Computed values

| formula | space group | system | functional | remark | maximum zone-center phonon frequency (no LO-TO splitting) [cm^-1] |
|---|---|---|---|---|---|
| orthorhombic Ga3AlP4 | Pmm2 | +1.12% shear deformation between [100] and [010] | PBEsol | without LO-TO splitting | 442 |